Calculated properties

Compound  Symmetry  Functional  Result
Cu2Al5  C2/c  r2SCAN  copper 3d occupation number per atom 9.7; band center ε_3d − E$_F$ of occupied Cu states -4.75 eV; aluminum 3p occupation number per atom 2.2; band center ε_3p − E$_F$ of occupied Al states -4.38 eV
TlIn$_2$GaF$_6$  R$\bar{3}$, rhombohedral  r2SCAN  indium 5p occupation number per atom 0.6; occupied In 5p band centre relative to the VBM -3.84 eV; gallium 4s occupation number per atom 0.4; occupied Ga 4s band centre relative to the VBM -7.58 eV; gallium 4p occupation number per atom 0.6; occupied Ga 4p band centre relative to the VBM -5.64 eV
C$_{16}$H$_{14}$MnN$_8$  P2$_1$/c, monoclinic  r²SCAN+rVV10  manganese 3d occupation number per atom 5.2; occupied Mn 3d band centre relative to the VBM -1.95 eV; carbon 2p occupation number per atom 2.5; occupied C 2p band centre relative to the VBM -5.79 eV; nitrogen 2p occupation number per atom 3.4; occupied N 2p band centre relative to the VBM -4.77 eV
BaPtAsO$_6$  P312, trigonal  r2SCAN  barium 5p occupation number per atom 5.9; band center ε_5p − E$_F$ of occupied Ba states -10.96 eV; platinum 5d occupation number per atom 7.4; band center ε_5d − E$_F$ of occupied Pt states -4.37 eV; arsenic 4s occupation number per atom 0.7; band center ε_4s − E$_F$ of occupied As states -9.52 eV
Au$_6$Sn$_2$Ge  C2/m, monoclinic  r2SCAN  gold 5d occupation number per atom 9.7; band center ε_5d − E$_F$ of occupied Au states -4.61 eV; tin 5s occupation number per atom 1.7; band center ε_5s − E$_F$ of occupied Sn states -7.18 eV; tin 5p occupation number per atom 2.6; band center ε_5p − E$_F$ of occupied Sn states -3.81 eV
Ca$_5$MgAg$_4$  P4/mmm, tetragonal  r2SCAN  silver 4d occupation number per atom 9.9; band center ε_4d − E$_F$ of occupied Ag states -5.01 eV
NbMnRuSi  F$\bar{4}$3m, cubic  r2SCAN  silicon 3p occupation number per atom 2.9; band center ε_3p − E$_F$ of occupied Si states -4.52 eV
Ca3Y3AgTe8  R-3m  r²SCAN+rVV10  silver 4d occupation number per atom 9.9; occupied Ag 4d band centre relative to the VBM -3.53 eV; yttrium 4d occupation number per atom 1.9; tellurium 5s occupation number per atom 1.8; occupied Te 5s band centre relative to the VBM -11.27 eV; tellurium 5p occupation number per atom 4.9